First-principles data

We ran rev-vdW-DF2 on subsurface interstitial P under the Si-terminated hexagonal MoSi2(10-11) surface (1.4 P atoms/nm², most stable site 2.15 to 4.3 Å deep) (remark: metastable, as a structure with a displaced host atom lies over 1 eV lower) and found that its frozen-host frequency of the lowest-lying of the three vibrational modes of the phosphorus atom is 369 cm-1, its wavenumber ν̃ of the second highest of three localised phosphorus vibrations in a static lattice is 385 cm-1 and its highest of three vibrational eigenfrequencies with only the P atom free to move is 444 cm-1.
When an O atom (bonded to C and Al, and to W of the surface) of intact adsorbed AlMe2(OiPr) on clean (110) surface of tungsten (surface coverage 0.88 nm⁻²) is calculated with r2SCAN+rVV10 (remark: at best metastable, as a reacted form is lower), the interatomic distance between bonded O and C atoms is 1.45 angstrom, the interatomic distance between bonded O and Al atoms is 1.84 angstrom, the adsorbate–surface O–W bond length is 2.08 angstrom and the perpendicular height above the outermost heavy atom of the adsorbate-free substrate is 2.2 angstrom.
We ran rev-vdW-DF2 on the dissociation of SiH3N(CH3)2* into SiH2N(CH3)2* and H* on the Si-terminated C54 TiSi2(111) surface precovered with 13.2 F atoms/nm² (slab cell with a surface area of 1.36 nm²) (remark: this method missed its lab check on clean surfaces' barriers; the layer has a lower arrangement that the search missed; the barrier may be too high, as the path starts above the reactants' lowest state; the surface itself rearranges; counts from the reactant's rearranged layer; the top may be too high, as its layer is in a higher form than the reactant's; the search may have missed a lower arrangement of the layer; may include a further rebuilding of the surface; the layer is metastable; any barrier to entering the layer is left out) and found that its saddle-point energy with respect to the gaseous reactant is -0.37 eV.
We ran GGA-PBEsol on zinc blende Al0.75Sc0.25N with Mg on 8.33% of the cation sites and Ti on 8.33% of the cation sites (stress-free, one quasi-random Al28Sc12Ti4Mg4N48 cell) (remark: not checked against measurements) and found that its relative energy with respect to the wurtzite phase is 107.7 meV per formula unit.
We ran r2SCAN meta-GGA on cubic beryllium telluride [F-43m, #216] (under uniaxial tension along [100], all other stress components relaxed) and found that its ε_trans (⊥ load, ⊥ [010]) at ε_axial = +15% is -2.8 %, its ε_trans (⊥ load, ⊥ [010]) at ε_axial = +17.5% is -3.1 %, its ε_trans (⊥ load, ⊥ [010]) at ε_axial = +20% is -3.3 %, its ε_trans (⊥ load, ⊥ [010]) at ε_axial = +22.5% is -3.4 %, its ε_trans (⊥ load, ⊥ [010]) at ε_axial = +25% is -3.5 % and its ε_trans (⊥ load, ⊥ [010]) at ε_axial = +27.5% is -3.6 %.
We ran LDA on r2SCAN+rVV10 geometries on a slab of Pca2_1 Hf0.5Zr0.5O2(111) in contact on both sides with the (111) surface of short-circuited platinum electrodes (6 cation planes thick, ordered alloy, fcc Pt strained to fit the film, abrupt single-domain model, polarization counted from cubic fluorite, with 1/2 O added and 1/2 H added for each outermost cation at its top interface, at the top electrode) (remark: the same calculation in r2SCAN+rVV10 missed its lab check; an electrode reconstructed; includes any change in the interface's bonding) and found that its change in electron barrier height on polarisation reversal (pointing away from the electrode minus towards it) is 0.13 eV.
We ran RPBE//rev-vdW-DF2 on the reaction Hf(MeCp)2* → Hf(MeCp)* + (MeCp)* on Hf/N-terminated HfN(100) (remark: this method puts whole depositions too far uphill) and found that its reaction energy with each species adsorbed separately is -0.10 eV.
We ran optB88-vdW//rev-vdW-DF2 on the reaction 10/3 ZrAl3(s) + ZrF4(g) → 13/3 ZrAl2(s) + 4/3 AlF3(s) (remark: this method missed its lab check, putting depositions too far uphill) and found that its reaction energy (electronic) is -3.13 eV, its reaction free energy at 200 °C with each gas at 1 bar is -1.89 eV, its reaction free energy at 300 °C with each gas at 1 bar is -1.65 eV and its reaction free energy at 400 °C with each gas at 1 bar is -1.41 eV.
When Zn_5 adsorbed on pristine β-Mo2N(001) (most stable three-dimensional or standing geometry) is calculated with GGA-PBEsol, the shortest Zn-Zn internuclear distance in the cluster is 2.52 angstrom, the shortest bond length to surface N is 2.11 angstrom, the net atomic charge summed over the cluster, Bader method is -0.08 e, the net Hirshfeld spin moment of the cluster is 0.0 Bohr magnetons and the binding energy of the cluster to the surface, relative to the free cluster in the same frozen geometry (positive if bound) is 6.50 eV.
We ran RPBE on rescaled rev-vdW-DF2 geometries on O/NiSi(010) (Ni–Si-terminated surface) (b < a < c setting, O coverage 1.7 nm⁻², lowest-energy site) (remark: the same calculation in rev-vdW-DF2 missed its lab check on pure metals) and found that its ΔE_ads for H2O(g) + * → O* + H2(g) (negative if exothermic) is -0.83 eV.
We ran r2SCAN ΔSCF on a pair made of La incorporated on the Zr sublattice and Al incorporated on the Hf sublattice in ordered Hf0.5Zr0.5O2 [Pc, #7] (polar orthorhombic phase, Hf and Zr in alternate (001) planes, charge -2, atom: O with 1 Al at 1.82 Å, 1 Hf at 2.04 Å and 1 La at 2.43 Å, 1.8 Å from the defect) (remark: such values missed their lab check) and found that its oxygen 1s core-electron binding energy minus its value at the same site in the defect-free lattice is -0.65 eV, its O 1s binding energy minus its site-averaged value in the defect-free lattice is -0.87 eV, its O 1s BE shift due to initial-state effects, relative to the same lattice site in the pristine bulk is -0.80 eV and its core-hole screening component of the oxygen 1s XPS chemical shift vs. the same crystallographic site in the defect-free crystal is 0.15 eV.
When a Ga atom (bonded to 5 O; to 4 O without the defect; 2.81 Å from the defect) at interstitial H (charge +1; as a hydroxyl; nearest metals Ga at 2.3 Å, Ga at 2.8 Å, Ga at 2.9 Å, Zn at 2.9 Å and Ga at 3.1 Å) in amorphous Ga-Zn mixed oxide with a molar Ga-to-Zn ratio of 5:1 is calculated with r2SCAN meta-GGA (remark: such values missed their lab check; a learned potential made the glass), the ⁷¹Ga quadrupole coupling C_Q (eQV_zz/h) is -34.2 MHz and the asymmetry η_Q of the quadrupole coupling tensor is 0.79.